Calculated properties

r2SCAN+rVV10 run on GaMe3 adsorbed on bare α-quartz SiO2(0001), closed by siloxane bridges, adsorbed as the whole molecule, 0.70 per square nanometre finished: d_min(Ga_ads···O_surf), nonbonded = 2.67 Å